compound	symmetry	method	formation energy [eV/atom]
CoMnBO<sub>5</sub>	P2<sub>1</sub>/c, No. 14	r²SCAN+U	-1.9
In<sub>2</sub>SbTe<sub>5</sub>	Cm, No. 8	r²SCAN+rVV10	-0.3
YPdAs	Pnma, No. 62	r²SCAN+rVV10	-1.3
TiSi<sub>2</sub>N<sub>4</sub>	Pnma, No. 62	r2SCAN	-1.4